{"formula": "gaseous TiMeCl", "case": "name: chloro(methyl)titanium", "xc": "B2GP-PLYP-D3(BJ)//ωB97X-D3(BJ)", "remark": "the singlet is spin-contaminated, so the true gap is probably about twice this", "electronic energy of the singlet relative to the triplet [eV]": 0.42}
{"formula": "zinc-blende GeSi", "case": "vanadium-for-Si substitution, ordered structure, charge state -1, 2 unpaired electrons, free-carrier scattering neglected, defect concentration 1 × 10²⁰ cm⁻³", "xc": "PBEsol (partly with r2SCAN force constants) + T-matrix and Boltzmann transport", "remark": "the same calculation in r2SCAN missed its lab check on dopants that give free carriers; leaves out scattering by the defect's spin or reorientation; from a small supercell, whose images affect the defect strongly; the real, disordered material conducts heat much less well", "lattice thermal conductivity at 300 K (with only the defect's mass change) [W/(m K)]": 97.8, "lattice thermal conductivity at 300 K (with only the defect's force-constant change) [W/(m K)]": 44.9}
{"formula": "isolated Si adatom on C54-type TiSi2(111) with Si termination", "case": "top atoms shifted to the lowest form found in the cut's own cell, with a the shortest axis and c the longest", "xc": "r2SCAN + transition-state theory with r2SCAN vibrations", "remark": "this method missed its lab check on pure metals' adatoms; a lower path may exist; the path runs obliquely to this direction", "log10 of the defect's own diffusion coefficient in cm²/s at 300 °C (across [-110])": -8.1, "log10 of the surface mass-transport diffusivity δD in cm³/s at 100 °C (across [-110], stoichiometric crystal)": -28.8, "log10 of the surface mass-transport diffusivity δD in cm³/s at 300 °C (across [-110], stoichiometric crystal)": -22.2, "log10 of the surface mass-transport diffusivity δD in cm³/s at 400 °C (across [-110], stoichiometric crystal)": -20.4}
{"formula": "unmodified HfO2(001) in the monoclinic phase", "case": "ordered monolayer of the phosphonic acid C4H11O3P (R-PO(OH)2 → RPO3H* + H*, R = butyl, H* on a surface anion)", "xc": "rev-vdW-DF2", "remark": "this kind of calculation missed its lab check; at one density or more, includes a rearrangement of the surface; at one density or more, protons moved, so the layer isn't quite the equation's product", "packing density with the lowest energy per molecule (out of 2.53 and 3.79) [molecules/nm²]": 2.53}